Simulation summary

r2SCAN+D3(BJ) gives rhombohedral C2In4SeTe (R3m) a mean atomic volume of 23.3 Å³ per atom.

MACE-MPA-0+D3(BJ) (machine-learned potential) gives rhombohedral MgO6Zn5 (R3) a VRH shear modulus G of 39.75 GPa, an aggregate Young's modulus Y (VRH) of 108.8 GPa, a single-crystal elastic constant C11 of 197.7 GPa, a single-crystal elastic constant C12 of 120.0 GPa, a single-crystal elastic constant C13 of 102.4 GPa and a single-crystal elastic constant C33 of 201.4 GPa.

PBE gives WReO6 (P4/mmm) a density of electronic states g(E) within roughly 0.2 eV on either side of the Fermi level of 0.173 states/eV per atom.

MACE-MPA-0 (machine-learned potential) gives tetragonal O6Pb2RuTa (P4/mmm) ([001] axis strained by +2%, remaining dimensions unchanged) a strain-induced change in total energy of 3.939 meV per atom and a stress along the uniaxial loading direction (positive for tension) of 4.531 GPa.

SevenNet-l3i5 (machine-learned potential) gives hexagonal Co2NiP2Rh (P-62m) a lowest zone-center optical phonon frequency (negative if imaginary) of -92.44 cm^-1.

vdW-DF-cx gives α-Ga2O3 (R-3c) (-1.2% uniaxial strain along [11-20]) (remark: doubtful) a directional harmonic mean hole mass ⟨1/mh*⟩⁻¹ of 1.317 m0.

PBE predicts that trigonal ordered Sc0.5Al0.5N (P3m1) has a ΔHf of -1.42 eV per atom.

HSE06@PBE gives tetragonal Cl6CsGe2K (P4/mmm) a calculated energy gap of 1.15 eV.

LDA predicts that CoAuAl3 (P3m1) (+2% uniaxial strain along [0001]) has a density of electronic states g(E) within roughly 0.2 eV on either side of the Fermi level of 0.225 states/eV per atom, a strain-induced change in total energy of 4.232 meV per atom and a stress along the uniaxial loading direction (positive for tension) of 4.559 GPa.

PBEsol gives trigonal ordered CdSe0.75Te0.25 (P3m1) ([0001] axis strained by +3%, remaining dimensions unchanged) a strain-induced change in total energy of 6.099 meV per atom and a stress along the uniaxial loading direction (positive for tension) of 2.180 GPa.

HSE06@PBE gives CdZnGeO4 (Imma) (on the lattice of CdZnSnO4) a calculated energy gap of 1.89 eV.

PBEsol gives trigonal CdS3Zn2 (P3m1) (ε_biax = -1.6% in the (0001) plane) a lattice strain perpendicular to the (0001) planes of 1.128 %.

PBE gives orthorhombic O5VW (Amm2) a density of electronic states g(E) within roughly 0.2 eV on either side of the Fermi level of 0.315 states/eV per atom, a spin polarisation in the vicinity of the Fermi level of 75.39 % and a maximum local spin moment of 0.662 Bohr magnetons.

PW91 predicts that rutile O2V (FM state) has a magnetic moment per atom of 0.33 μ_B/atom.

PBE+U predicts that RbBiV2O7 (Pmc21) has a ΔHf of -2.20 eV per atom.

PET-OMAD-S (machine-learned potential) gives trigonal As2BaPt2Sr (P-3m1) (ε_[11-20] = -1%, uniaxial) a strain-induced change in total energy of 0.489 meV per atom and a stress along the uniaxial loading direction (positive for tension) of -0.609 GPa.